r2SCAN predicts that a (100)-oriented surface of ordered LiIn0.5Al0.5 (Pmma, #51) has a surface formation energy of 0.68 J m-2. PBEsol gives Pd4CuH4 (I4/m) a calculated bandgap energy of 0.00 eV. r²SCAN, from the optical spectrum gives Ca3YSi4 (Pmm2) a plasma frequency ωp of the free electrons of 2.36 eV. r2SCAN predicts that the cesium sodium tin chloride CsNa2Sn2Cl7 (Fmm2, #42) has a net spin moment of 0.00 μ_B/atom.